RhAl (Pm-3m), free-standing 1.05 nm thick (110) film, 5 atomic layers, with 8 N atoms/nm² adsorbed in an ordered layer on the top face by PBEsol on rescaled r²SCAN geometries (remark: functionals differ widely on its moments) → highest atom-resolved magnetic moment 0.00 Bohr magnetons
antipolar orthorhombic (Pbca) Hf0.5Zr0.5O2 doped with 6.25 cat.% La, charge-compensated by oxygen vacancies on 1.56% of the O sites, epitaxially strained to the (111) plane of the polar phase at -1% biaxial strain, in its own lowest-energy orientation, single Hf15Zr15La2O63 SQS by r²SCAN+rVV10 → effective coordination number of lanthanum 6.5, mean La bond length 2.377 Å, effective coordination number of hafnium 6.8, mean Hf bond length 2.128 Å, effective coordination number of zirconium 6.7, mean Zr bond length 2.140 Å
amorphous Ta2O5 with 4.7 OH/nm², reaction [C2H3O2]* + MoCl5 → Cl* + [C2H3O2]MoCl4* at a full inhibitor layer of acetic acid (bound by AcOH + OH* → C2H3O2* + H2O; 3.9 per nm²), supercell area of 1.27 nm² by r²SCAN+rVV10 (remark: not checked against measurements; in the adsorbed product the ligand only bridges to the surface; one patch of a glass that a learned potential made; other bonds change too; the slab has a lower form) → ΔEr for forming the adsorbed products from the non-interacting reactants -1.57 eV
low-density a-InGaZnO4 (ρ = 5.24 g/cm³), In atom (bonded to 5 O at 2.01 to 2.28 Å), defect-free, melt-quenched sample 4 by r2SCAN (remark: such values missed their lab check, which had only other elements; a learned potential made the glass; the sign means little, as η is near 1) → ¹¹⁵In quadrupolar coupling constant C_Q -244 MHz, electric field gradient asymmetry parameter 0.91
the gas-phase dissociation AlMe2(OSiH3)⁻ → AlMe2⁻ + SiH3O by ωB97M-V//ωB97X-D3(BJ) (remark: not checked against measurements) → energy change on dissociation at 0 K 5.02 eV
near-interfacial nitrogen vacancy in the Si4O5N2/Si(001) system, 0.6 Å on the Si side of interface 1, site bonded to 3 Si atoms by TASK (remark: one site in one model; shallow levels aren't counted; the carrier is trapped on other atoms nearby) → equilibrium charge state at EF = E_VBM of Si 0.00 e, stable defect charge at the n-type limit of the Si gap (EF = E_CBM) -1 e
gaseous WHCl4, name: tetrachlorohydridotungsten by ωB97M-V without VV10//ωB97X-D3(BJ) (remark: not checked against measurements) → static electronic polarizability (αxx + αyy + αzz)/3 15.7 Å3
the gas-phase reaction MoCp(allyl)(CO)2 + H2 → MoCpH(CO)2 + propene by ωB97M(2)//PBE0-D3(BJ) (remark: not checked against measurements; oxidative addition wasn't searched) → single-step enthalpy barrier at 298 K from separated reactants 222.9 kJ mol⁻¹